compound	space group	system	functional	remark	result
wurtzite gallium(III) nitride	-	hydrogen interstitial paired with scandium replacing gallium, charge +1, Cs symmetry, local vibrational mode: the highest of 5, mainly a stretch of N-H	r²SCAN	-	anharmonic fundamental frequency in the independent-mode approximation 3177 cm^-1; anharmonic wavenumber of the first overtone 6185 cm^-1; anharmonic fundamental frequency with H replaced by D 2353 cm^-1; anharmonic isotopic frequency ratio ν_H/νD 1.350; relative anharmonic shift from the harmonic wavenumber -4.9 %
N diffusion into the Si-terminated IrSi(011) surface	-	axes b < a < c, 1.3 N atoms/nm², from its most stable site up to 2.15 Å deep to that 2.15 to 4.3 Å deep	r2SCAN+rVV10 + harmonic transition-state theory on rescaled rev-vdW-DF2 geometries and vibrations	not checked against measurements; a whole plane shifted sideways, so it may depend on the slab's size	rate constant at 200 °C expressed as log₁₀(k/s⁻¹) -0.3; rate constant at 300 °C expressed as log₁₀(k/s⁻¹) 2.1; rate constant at 400 °C expressed as log₁₀(k/s⁻¹) 3.7
the gas-phase dissociation SnH3(NH2)⁺ → SnH2(NH2) + H⁺	-	-	ωB97M-V//ωB97X-D3(BJ)	not checked against measurements	dissociation energy at 0 K 7.77 eV
2H-MoSe2	P63/mmc	interstitial Al, in the growth that favours it most, with chemical potentials relative to the elements of -0.82 eV for Al	r2SCAN+rVV10 with HSE06 band edges	a lower state may be missing; not checked against measurements	energy of formation for net charge +2 with the electron chemical potential at the VBM 1.40 eV; energy of formation for net charge +1 with the electron chemical potential at the VBM 1.80 eV; defect formation enthalpy with the Fermi energy at midgap 2.49 eV